HSE06 predicts that CsAlSe3 (Cc, monoclinic) (biaxial ε_∥ = +1.6%, (001) plane) has a computed energy gap of 2.85 eV.
GGA-PBEsol predicts that Y6Ru4AgAu (I4/mmm, tetragonal) has a computed energy gap of 0.00 eV.